amorphous In-Ga-Zn oxide (In:Ga:Zn = 3:2:1), O atom (bonded to 1 In and 2 Ga; 2.69 Å from the defect) at interstitial H (charge -1; as a hydroxyl; nearest metals Ga at 2.4 Å, Ga at 2.5 Å, Zn at 2.5 Å, In at 2.7 Å and In at 2.7 Å) by LAK on r²SCAN geometries (remark: such values missed their lab check; a learned potential made the glass; it may ionize in a larger cell; metals trap two of the electrons, and in HSE06 such forms are almost never as stable as charge +1) → ¹⁷O quadrupolar coupling constant C_Q 5.53 MHz
amorphous GaZnO_x (Ga/Zn = 2/1), O atom (neighbours Ga at 1.83 Å (which has 4 O), Ga at 1.94 Å (5 O), Ga at 1.95 Å (4 O); 2.88 Å from the defect) at interstitial H (charge -1; as H on metal; nearest metals Ga at 1.6 Å, Zn at 2.5 Å, Zn at 3.0 Å, Zn at 3.1 Å and Zn at 3.2 Å) by r²SCAN (remark: such values missed their lab check; a learned potential made the glass; usually not the lowest form at this charge) → ¹⁷O quadrupolar coupling constant C_Q 3.73 MHz, quadrupolar asymmetry parameter η_Q 0.79
amorphous GaZnO_x (Ga/Zn = 5/1), O atom (bonded to 3 Ga at 1.87 to 1.95 Å) (the higher in coupling of 2 such), pristine, quenched model 4 by LAK on r²SCAN geometries (remark: such values missed their lab check; a learned potential made the glass) → ¹⁷O quadrupolar coupling constant C_Q 4.56 MHz
amorphous InZnO_x (In/Zn = 1/2), O atom (bonded to 1 In and 3 Zn; 3.76 Å from the defect) (the higher in coupling of 2 such) at an O vacancy (charge 0; the missing O was bonded to 1 In and 3 Zn; nearest metals Zn at 1.7 Å, In at 2.4 Å, Zn at 2.4 Å, Zn at 2.7 Å and Zn at 3.0 Å) by r²SCAN (remark: such values missed their lab check; a learned potential made the glass) → ¹⁷O quadrupolar coupling constant C_Q 2.79 MHz, quadrupolar asymmetry parameter η_Q 0.59
amorphous InZnO_x (In/Zn = 1/1), O atom (neighbours Zn at 1.95 Å (which has 4 O), In at 2.07 Å (5 O), In at 2.13 Å (5 O); 3.56 Å from the defect) at an O vacancy (charge 0; the missing O was bonded to 1 In and 3 Zn; nearest metals In at 1.5 Å, Zn at 1.9 Å, Zn at 2.2 Å, Zn at 2.9 Å and Zn at 3.3 Å) by r²SCAN (remark: such values missed their lab check; a learned potential made the glass) → ¹⁷O quadrupolar coupling constant C_Q 5.20 MHz, quadrupolar asymmetry parameter η_Q 0.63
amorphous GaZnO_x (Ga/Zn = 1/5), O atom (bonded to 4 Zn; 3.99 Å from the defect) at an O vacancy holding one H (charge -1; as H on metal; the missing O was bonded to 5 Zn; nearest metals Zn at 2.0 Å, Zn at 2.0 Å, Zn at 2.2 Å, Zn at 2.4 Å and Zn at 2.5 Å) by r²SCAN (remark: such values missed their lab check; a learned potential made the glass; it may ionize in a larger cell; metals trap two of the electrons, and in HSE06 such forms are almost never as stable as charge +1) → ¹⁷O quadrupolar coupling constant C_Q 2.23 MHz, quadrupolar asymmetry parameter η_Q 0.16
amorphous InGaO_x (In/Ga = 1/5), O atom (bonded to 4 Ga; 3.93 Å from the defect) at interstitial H (charge -1; as a hydroxyl; nearest metals Ga at 2.2 Å, Ga at 2.4 Å, In at 2.7 Å, In at 3.0 Å and Ga at 3.2 Å) by r²SCAN (remark: such values missed their lab check; a learned potential made the glass; metals trap two of the electrons, and in HSE06 such forms are almost never as stable as charge +1; includes a lasting rearrangement of the glass) → ¹⁷O quadrupolar coupling constant C_Q 2.68 MHz, quadrupolar asymmetry parameter η_Q 0.76
amorphous InGaO_x (In/Ga = 1/2), O atom (neighbours Ga at 1.83 Å (which has 4 O), Ga at 1.84 Å (4 O), In at 2.18 Å (2 O); 3.45 Å from the defect) at an O vacancy holding one H (charge -1; as H on metal; the missing O was bonded to 2 In and 1 Ga; nearest metals Ga at 1.6 Å, In at 2.4 Å, In at 2.5 Å, Ga at 3.2 Å and Ga at 3.4 Å) by r²SCAN (remark: such values missed their lab check; a learned potential made the glass; metals trap two of the electrons, and in HSE06 such forms are almost never as stable as charge +1; includes a lasting rearrangement of the glass) → ¹⁷O quadrupolar coupling constant C_Q 5.57 MHz, quadrupolar asymmetry parameter η_Q 0.47
amorphous In-Ga-Zn oxide (In:Ga:Zn = 1:4:1), O atom (bonded to 2 In and 1 Ga; 3.52 Å from the defect) at an O vacancy holding one H (charge -1; as H on metal; the missing O was bonded to 1 In and 2 Ga; nearest metals Ga at 1.8 Å, Ga at 2.0 Å, In at 2.5 Å, Zn at 3.3 Å and Ga at 3.4 Å) by r²SCAN (remark: such values missed their lab check; a learned potential made the glass; it may ionize in a larger cell; metals trap two of the electrons, and in HSE06 such forms are almost never as stable as charge +1) → ¹⁷O quadrupolar coupling constant C_Q 4.95 MHz, quadrupolar asymmetry parameter η_Q 0.56
amorphous In-Ga-Zn oxide (In:Ga:Zn = 5:1:6), O atom (bonded to 4 In; 3.09 Å from the defect) at an O vacancy holding one H (charge +1; as H on metal; the missing O was bonded to 3 In; nearest metals In at 2.1 Å, In at 2.3 Å, In at 2.5 Å, Zn at 3.4 Å and In at 3.5 Å) by HSE06 on r²SCAN geometries (remark: such values missed their lab check; a learned potential made the glass) → ¹⁷O quadrupolar coupling constant C_Q 3.26 MHz
amorphous oxide with a metal composition of In:Ga:Zn = 2:1:2, O atom (bonded to 2 In and 1 Zn at 1.92 to 2.21 Å), pristine, quenched model 5 by LAK on r²SCAN geometries (remark: such values missed their lab check; a learned potential made the glass) → ¹⁷O quadrupolar coupling constant C_Q 2.10 MHz
amorphous InGaO_x (In/Ga = 3/1), O atom (bonded to 3 In; 3.91 Å from the defect) at interstitial H (charge -1; as H on metal; nearest metals In at 1.9 Å, In at 2.0 Å, Ga at 2.7 Å, In at 3.2 Å and In at 3.2 Å) by r²SCAN (remark: such values missed their lab check; a learned potential made the glass; usually not the lowest form at this charge; includes a lasting rearrangement of the glass) → ¹⁷O quadrupolar coupling constant C_Q 3.90 MHz, quadrupolar asymmetry parameter η_Q 0.58
amorphous GaZnO_x (Ga/Zn = 1/1), O atom (neighbours Ga at 1.89 Å (which has 4 O), Ga at 1.97 Å (4 O), Zn at 1.97 Å (4 O), Zn at 2.29 Å (4 O); 2.53 Å from the defect) at an O vacancy holding one H (charge +1; as H on metal; the missing O was bonded to 1 Ga and 3 Zn; nearest metals Zn at 1.7 Å, Zn at 2.0 Å, Ga at 2.1 Å, Zn at 2.9 Å and Ga at 3.4 Å) by HSE06 on r²SCAN geometries (remark: such values missed their lab check; a learned potential made the glass; the sign means little, as η is near 1) → ¹⁷O quadrupolar coupling constant C_Q -2.34 MHz, quadrupolar asymmetry parameter η_Q 0.92
amorphous oxide with a metal composition of In:Ga:Zn = 2:3:1, O atom (bonded to 1 In and 2 Ga; 2.86 Å from the defect) at interstitial H (charge -1; as a hydroxyl; nearest metals Ga at 2.5 Å, In at 2.6 Å, In at 2.7 Å, In at 3.0 Å and In at 3.2 Å) by LAK on r²SCAN geometries (remark: such values missed their lab check; a learned potential made the glass; it may ionize in a larger cell; metals trap two of the electrons, and in HSE06 such forms are almost never as stable as charge +1) → ¹⁷O quadrupolar coupling constant C_Q 5.00 MHz
amorphous Ga-Zn oxide (Ga:Zn = 1:2), O atom (bonded to 1 Ga and 3 Zn; 3.01 Å from the defect) at an O vacancy with one H 2.4 Å away (charge -1; as H on metal; the missing O was bonded to 1 Ga and 3 Zn; the metals nearest to the vacant site are Zn at 1.6 Å, Ga at 1.8 Å, Zn at 2.0 Å, Zn at 2.5 Å and Zn at 3.5 Å) by r²SCAN (remark: such values missed their lab check; a learned potential made the glass; metals trap two of the electrons, and in HSE06 such forms are almost never as stable as charge +1) → ¹⁷O quadrupolar coupling constant C_Q 1.13 MHz, quadrupolar asymmetry parameter η_Q 0.59
amorphous-phase In₂O₃, O atom (bonded to 4 In; 2.66 Å from the defect) at interstitial H (charge +1; as a hydroxyl; nearest metals In at 2.5 Å, In at 2.6 Å, In at 2.7 Å, In at 2.8 Å and In at 2.9 Å) by HSE06 on r²SCAN geometries (remark: such values missed their lab check; a learned potential made the glass) → ¹⁷O quadrupolar coupling constant C_Q 2.37 MHz
amorphous oxide with a metal composition of In:Ga:Zn = 1:3:6, O atom (bonded to 2 In and 2 Zn at 1.99 to 2.16 Å), pristine, quenched model 8 by r²SCAN with semicore states (remark: such values missed their lab check; a learned potential made the glass) → ¹⁷O quadrupolar coupling constant C_Q -1.73 MHz
amorphous InZnO_x (In/Zn = 1/3), O atom (bonded to 4 Zn at 1.90 to 2.02 Å), pristine, quenched model 6 by LAK on r²SCAN geometries (remark: such values missed their lab check; a learned potential made the glass) → ¹⁷O quadrupolar coupling constant C_Q 1.44 MHz
amorphous InZnO_x (In/Zn = 5/1), O atom (bonded to 3 In; 3.09 Å from the defect) at interstitial H (charge -1; as a hydroxyl; nearest metals In at 2.5 Å, In at 2.5 Å, In at 2.6 Å, In at 2.9 Å and In at 2.9 Å) by LAK on r²SCAN geometries (remark: such values missed their lab check; a learned potential made the glass; the structure isn't a minimum in HSE06; it may ionize in a larger cell; metals trap two of the electrons, and in HSE06 such forms are almost never as stable as charge +1; includes a lasting rearrangement of the glass) → ¹⁷O quadrupolar coupling constant C_Q 5.01 MHz
amorphous oxide with a metal composition of In:Ga:Zn = 2:1:3, O atom (bonded to 1 In, 1 Ga and 1 Zn; to 2 In and 2 Zn without the defect; 2.69 Å from the defect) at an O vacancy (charge +2; the missing O was bonded to 1 Ga and 2 Zn; nearest metals Zn at 2.0 Å, Ga at 2.4 Å, Zn at 2.7 Å, Zn at 2.8 Å and Ga at 3.3 Å) by r²SCAN (remark: such values missed their lab check; a learned potential made the glass; includes a lasting rearrangement of the glass) → ¹⁷O quadrupolar coupling constant C_Q 4.37 MHz, quadrupolar asymmetry parameter η_Q 0.23
low-density amorphous structure of InGaZnO₄ at 4.75 grams per cubic centimetre, O atom (bonded to 1 In and 2 Ga; 3.47 Å from the defect) at interstitial H (charge -1; as a hydroxyl; nearest metals In at 2.5 Å, Zn at 2.7 Å, Zn at 2.7 Å, In at 3.6 Å and Ga at 3.6 Å) by HSE06 on r²SCAN geometries (remark: such values missed their lab check; a learned potential made the glass; metals trap two of the electrons, and in HSE06 such forms are almost never as stable as charge +1) → ¹⁷O quadrupolar coupling constant C_Q 6.18 MHz
amorphous-phase Ga₂O₃, O atom (bonded to 3 Ga; 2.85 Å from the defect) at interstitial H (charge -1; as H on metal; nearest metals Ga at 1.6 Å, Ga at 1.8 Å, Ga at 2.8 Å, Ga at 2.8 Å and Ga at 3.0 Å) by LAK on r²SCAN geometries (remark: such values missed their lab check; a learned potential made the glass; usually not the lowest form at this charge; includes a lasting rearrangement of the glass) → ¹⁷O quadrupolar coupling constant C_Q 5.76 MHz
amorphous InGaO_x (In/Ga = 2/1), O atom (of a hydroxyl; neighbours In at 2.19 Å (which has 6 O), In at 2.20 Å (6 O), In at 2.34 Å (4 O); H at 0.974 Å; 0.97 Å from the defect) at interstitial H (charge -1; as a hydroxyl; nearest metals In at 2.5 Å, Ga at 2.6 Å, In at 2.6 Å, In at 2.7 Å and In at 3.3 Å) by LAK on r²SCAN geometries (remark: such values missed their lab check; a learned potential made the glass; metals trap two of the electrons, and in HSE06 such forms are almost never as stable as charge +1) → ¹⁷O quadrupolar coupling constant C_Q -5.97 MHz, quadrupolar asymmetry parameter η_Q 0.49
amorphous In-Zn oxide (In:Zn = 1:5), O atom (bonded to 4 Zn; 3.86 Å from the defect) at an O vacancy (charge +2; the missing O was bonded to 4 Zn; nearest metals Zn at 1.9 Å, Zn at 2.2 Å, Zn at 2.5 Å, Zn at 2.5 Å and Zn at 3.3 Å) by r²SCAN (remark: such values missed their lab check; a learned potential made the glass) → ¹⁷O quadrupolar coupling constant C_Q 4.07 MHz, quadrupolar asymmetry parameter η_Q 0.11